Simulation summary

Crystal, System, Functional, Remark, Result
gaseous Ir(O2CH)3, name: tris(formato)iridium, B2GP-PLYP-D3(BJ)//ωB97X-D3(BJ), not checked against measurements, IP_vert 8.83 eV; adiabatic ionization potential 8.71 eV; adiabatic electron affinity 1.87 eV; VDE of the anion 3.50 eV
gaseous Rh(acac)(CO), name: (acetylacetonato)(carbonyl)rhodium, PBE0-D3(BJ)//ωB97X-D3(BJ), not checked against measurements, IP_vert 7.58 eV; adiabatic ionization potential 7.45 eV; E(neutral) − E(anion) with both at the neutral equilibrium geometry 1.06 eV; adiabatic electron affinity 1.50 eV; VDE of the anion 2.12 eV
gaseous Y(EtCp)2, name: bis(ethylcyclopentadienyl)yttrium, r²SCAN-D4//ωB97X-D3(BJ), not checked against measurements, IP_vert 4.63 eV; adiabatic IE with rearrangement upon ionization 4.27 eV; E(neutral) − E(anion) with both at the neutral equilibrium geometry 0.35 eV; adiabatic electron affinity 0.45 eV; VDE of the anion 0.45 eV
gaseous AsF2Cl, name: chlorodifluoroarsine, B2GP-PLYP-D3(BJ)//ωB97X-D3(BJ), -, IP_vert 11.83 eV
gaseous VO2Br, name: bromodioxovanadium, B2GP-PLYP-D3(BJ)//ωB97X-D3(BJ), not checked against measurements, IP_vert 11.02 eV; E(neutral) − E(anion) with both at the neutral equilibrium geometry 1.97 eV; adiabatic electron affinity 2.43 eV
gaseous PH2(SH), name: (sulfanyl)phosphine, B2GP-PLYP-D3(BJ)//ωB97X-D3(BJ), not checked against measurements, IP_vert 9.83 eV; adiabatic ionization potential 8.96 eV; adiabatic electron affinity 0.04 eV; VDE of the anion 1.42 eV
gaseous AsOCl3, name: trichlorooxoarsenic, r²SCAN-D4//ωB97X-D3(BJ), not checked against measurements, IP_vert 11.11 eV; adiabatic ionization potential 10.53 eV; E(neutral) − E(anion) with both at the neutral equilibrium geometry 1.56 eV; adiabatic electron affinity 3.02 eV; VDE of the anion 4.11 eV
gaseous Ge(CH2Ph)Cl3, name: (benzyl)trichlorogermane, ωB97M-V//ωB97X-D3(BJ), not checked against measurements, IP_vert 9.01 eV; adiabatic ionization potential 8.71 eV; adiabatic electron affinity 1.42 eV; VDE of the anion 3.25 eV
gaseous LaCp3, name: tris(cyclopentadienyl)lanthanum, PBE0-D3(BJ)//ωB97X-D3(BJ), not checked against measurements, IP_vert 7.24 eV; adiabatic ionization potential 7.20 eV; E(neutral) − E(anion) with both at the neutral equilibrium geometry 0.31 eV; adiabatic electron affinity 0.49 eV; VDE of the anion 0.43 eV
gaseous RuCp(allyl), name: (allyl)(cyclopentadienyl)ruthenium, r²SCAN-D4//ωB97X-D3(BJ), not checked against measurements, IP_vert 6.90 eV; adiabatic ionization potential 6.59 eV; E(neutral) − E(anion) with both at the neutral equilibrium geometry 0.35 eV; adiabatic electron affinity 0.73 eV; VDE of the anion 1.06 eV
gaseous ZrCl(NH2)2, name: diamidochlorozirconium, CCSD(T)//ωB97X-D3(BJ), not checked against measurements, IP_vert 6.55 eV; adiabatic ionization potential 6.48 eV; E(neutral) − E(anion) with both at the neutral equilibrium geometry 0.50 eV; adiabatic electron affinity 0.64 eV; VDE of the anion 0.75 eV
gaseous NiCl2(NH3), name: amminedichloronickel, ωB97M-V//ωB97X-D3(BJ), not checked against measurements, IP_vert 10.23 eV; E(neutral) − E(anion) with both at the neutral equilibrium geometry 1.80 eV; adiabatic electron affinity 1.94 eV; VDE of the anion 2.07 eV
gaseous SiMe(OEt)2, name: diethoxo(methyl)silicon, r²SCAN-D4//ωB97X-D3(BJ), not checked against measurements, IP_vert 7.27 eV; adiabatic ionization potential 5.86 eV; E(neutral) − E(anion) with both at the neutral equilibrium geometry 0.30 eV; adiabatic electron affinity 0.98 eV; VDE of the anion 1.74 eV
gaseous BCl(OH)2, name: chlorodihydroxyborane, r²SCAN-D4//ωB97X-D3(BJ), not checked against measurements, IP_vert 11.61 eV; adiabatic ionization potential 11.30 eV
gaseous OsO3F, name: fluorotrioxoosmium, PBE0-D3(BJ)//ωB97X-D3(BJ), not checked against measurements, IP_vert 10.25 eV; adiabatic ionization potential 9.59 eV; E(neutral) − E(anion) with both at the neutral equilibrium geometry 2.37 eV; adiabatic electron affinity 3.05 eV; VDE of the anion 3.93 eV
gaseous ZrCp(OH), name: (cyclopentadienyl)(hydroxo)zirconium, r²SCAN-D4//ωB97X-D3(BJ), not checked against measurements, IP_vert 5.94 eV; adiabatic ionization potential 5.90 eV; E(neutral) − E(anion) with both at the neutral equilibrium geometry 0.33 eV
gaseous BF2I, name: difluoroiodoborane, CCSD(T)//ωB97X-D3(BJ), -, IP_vert 10.42 eV; adiabatic ionization potential 10.17 eV
gaseous CH2FCH=CH2, name: 3-fluoropropene, ωB97M-V//ωB97X-D3(BJ), -, IP_vert 10.13 eV; adiabatic ionization potential 9.79 eV
gaseous SO3, name: sulfur trioxide, ωB97M-V//ωB97X-D3(BJ), -, IP_vert 12.98 eV; adiabatic electron affinity 2.20 eV
gaseous SrH, name: strontium monohydride, r²SCAN-D4//ωB97X-D3(BJ), not checked against measurements, IP_vert 5.28 eV; adiabatic ionization potential 5.24 eV; E(neutral) − E(anion) with both at the neutral equilibrium geometry 0.73 eV; adiabatic electron affinity 0.75 eV; VDE of the anion 0.78 eV
gaseous Cr(CO)3, name: tricarbonylchromium, B2GP-PLYP-D3(BJ)//ωB97X-D3(BJ), a ground state's spin is unsure, IP_vert 6.40 eV
gaseous AsHCl2, name: dichloroarsine, r²SCAN-D4//ωB97X-D3(BJ), this method's mean absolute error is over its lab check's limit, IP_vert 10.11 eV
gaseous RuO2I2, name: diiododioxoruthenium, B2GP-PLYP-D3(BJ)//ωB97X-D3(BJ), not checked against measurements; the double hybrid and the other functionals disagree; spin-contaminated, IP_vert 10.21 eV
gaseous BiF2, name: bismuth difluoride, B2GP-PLYP-D3(BJ)//ωB97X-D3(BJ), not checked against measurements, IP_vert 8.75 eV; adiabatic ionization potential 8.68 eV; E(neutral) − E(anion) with both at the neutral equilibrium geometry 1.49 eV
gaseous HfCp(NMe2), name: (cyclopentadienyl)(dimethylamido)hafnium, ωB97M-V//ωB97X-D3(BJ), not checked against measurements; spin-contaminated, IP_vert 6.13 eV; adiabatic IE with rearrangement upon ionization 5.54 eV; E(neutral) − E(anion) with both at the neutral equilibrium geometry 0.21 eV; adiabatic electron affinity 0.27 eV; VDE of the anion 0.29 eV
gaseous SiH3(NEt2), name: (diethylamino)silane, ωB97M-V//ωB97X-D3(BJ), not checked against measurements, IP_vert 8.32 eV; adiabatic ionization potential 7.85 eV
gaseous Ru(CO)3(NCMe), name: (acetonitrile)tricarbonylruthenium, r²SCAN-D4//ωB97X-D3(BJ), not checked against measurements, IP_vert 7.48 eV; adiabatic ionization potential 6.76 eV; E(neutral) − E(anion) with both at the neutral equilibrium geometry 0.61 eV; adiabatic electron affinity 0.99 eV; VDE of the anion 1.47 eV
gaseous InF(OH), name: fluoro(hydroxo)indium, PBE0-D3(BJ)//ωB97X-D3(BJ), not checked against measurements, IP_vert 9.35 eV; adiabatic ionization potential 8.35 eV; E(neutral) − E(anion) with both at the neutral equilibrium geometry 2.21 eV; adiabatic electron affinity 2.68 eV; VDE of the anion 3.03 eV
gaseous GaMe2(OSiH3), name: dimethyl(siloxo)gallium, PBE0-D3(BJ)//ωB97X-D3(BJ), not checked against measurements, IP_vert 9.57 eV; adiabatic ionization potential 8.99 eV; adiabatic electron affinity 0.29 eV; VDE of the anion 1.33 eV
gaseous Mg(NH2), name: amidomagnesium, B2GP-PLYP-D3(BJ)//ωB97X-D3(BJ), not checked against measurements, IP_vert 7.18 eV; adiabatic ionization potential 7.12 eV; E(neutral) − E(anion) with both at the neutral equilibrium geometry 0.89 eV; adiabatic electron affinity 0.96 eV; VDE of the anion 0.98 eV
gaseous Fe(CO)4(SMe2), name: tetracarbonyl(dimethyl sulfide)iron, PBE0-D3(BJ)//ωB97X-D3(BJ), not checked against measurements; the double hybrid and the other functionals disagree, IP_vert 7.48 eV; adiabatic ionization potential 6.73 eV; adiabatic electron affinity for forming the anion as weakly bound fragments 1.28 eV
gaseous SeO2Br2, name: dibromodioxoselenium, ωB97M-V//ωB97X-D3(BJ), not checked against measurements, IP_vert 11.63 eV; E(neutral) − E(anion) with both at the neutral equilibrium geometry 2.52 eV; adiabatic electron affinity 3.80 eV